Simulation summary

Within r²SCAN, an O atom (bonded to 4 In; 3.10 Å from the defect) at interstitial H (charge +1; as a hydroxyl; nearest metals Zn at 2.4 Å, Zn at 2.4 Å, In at 2.5 Å, Zn at 2.8 Å and In at 2.9 Å) in amorphous In-Ga-Zn-O (In:Ga:Zn = 5:1:6) (remark: not checked against measurements; a learned potential made the glass; without the cell's charged background, about 0.2 eV higher per unit of positive charge; with the core hole its sign may differ) is found to have an initial-state O 1s binding-energy shift (relative to its element's mean in the defect-free film) of -0.02 eV and an initial-state O 1s binding-energy shift (relative to the same atom without the defect) of 0.01 eV.

Within r²SCAN+rVV10, wz-ZnO with a cation-site Cd concentration of 4.17% (zero stress, one Zn<sub>46</sub>Cd<sub>2</sub>O<sub>48</sub> special quasirandom structure (SQS)) is found to have a mean Born effective charge of Zn (perpendicular to c) of 2.10 e, a mean Born effective charge of Zn (along c) of 2.14 e, a mean Born effective charge of Cd (perpendicular to c) of 2.19 e, a mean Born effective charge of Cd (along c) of 2.26 e, a mean Born effective charge of O (perpendicular to c) of -2.10 e and a mean Born effective charge of O (along c) of -2.15 e.

The reaction RuO4 → RuO3* + O* at a full inhibitor layer of trichloro(propyl)silane (bound by Si(nPr)Cl3 → SiC3H7Cl* + 2 Cl*; 1.3 per nm²) on clean (0001) surface of ruthenium (simulation cell cross-section 1.57 nm²) was studied in optB88-vdW//r²SCAN+rVV10 (remark: not checked against measurements; from a constrained structure, not a true saddle; its electronic state is in doubt), where its transition-state energy (relative to the separated reactants) equals -4.41 eV and its shift of the transition-state energy by the inhibitor (inhibited less uninhibited surface, each at its best site) equals 0.15 eV.

Within ωB97M-V//ωB97X-D3(BJ), the gas-phase dissociative electron attachment e⁻ + c-Si6H12 → H11Si6⁻ (SMILES [SiH]1[SiH2][SiH2][SiH2][SiH2][SiH2]1) + H (parent molecule: cyclohexasilane) (remark: not checked against measurements) is found to have a thermochemical threshold energy at 0 K of 1.15 eV.

Within PBE0-D3(BJ)//ωB97X-D3(BJ), gaseous W(OMe) (name: methoxotungsten) (remark: not checked against measurements) is found to have an anion vertical detachment energy of 0.87 eV.

amorphous CoAl (melt-quenched, begun with parallel moments) was studied in GGA-PBEsol (remark: a learned potential made the glass), where its density of states at the Fermi level equals 0.86 states/(eV atom) and its energy above the Pm-3m crystal equals 0.353 eV/atom.

polar orthorhombic (Pca21) Hf0.5Zr0.5O2 with Ti on 6.25% of the cation sites ((111) film at +2% biaxial strain, one quasi-random Hf15Zr15Ti2O64 cell) was studied in r²SCAN+rVV10, where its mean Born effective charge of Ti equals 5.30 e, its mean Born effective charge of Hf equals 5.28 e, its mean Born effective charge of Zr equals 5.34 e and its mean Born effective charge of O equals -2.65 e.

An O atom (in ClMoO2; bonded to Mo, and to La of the surface; accepting an H bond from O) of the adsorbed product of the step O-H* + MoO2Cl2 → O-MoO2Cl* + HCl on hydroxylated hexagonal La2O3(0001), with 10.0 OH per nm² (coverage 0.83 per nm²) was studied in PBEsol ΔSCF on r²SCAN+rVV10 geometries (remark: not checked against measurements; one of several forms of this termination; the surface is metastable, as it has a lower form; the product may have lower forms; a little less sure, as it converged slowly), where its core-level O 1s binding-energy shift (relative to O bonded to Mo in gaseous MoO2Cl2) equals -4.13 eV.